{"formula": "CsI", "sg": "Fm-3m", "xc": "r2SCAN+rVV10", "total magnetic moment per atom [μB per atom]": 0.0}
{"formula": "Ni9Y2La", "sg": "R-3m, No. 166", "xc": "r2SCAN meta-GGA", "total magnetic moment per atom [μB per atom]": 0.1}
{"formula": "ZnRb2O2", "sg": "Ibam, No. 72", "xc": "r2SCAN meta-GGA", "total magnetic moment per atom [μB per atom]": 0.0}
{"formula": "BeTe", "sg": "F-43m", "xc": "HSE06 hybrid DFT", "total magnetic moment per atom [μB per atom]": 0.0}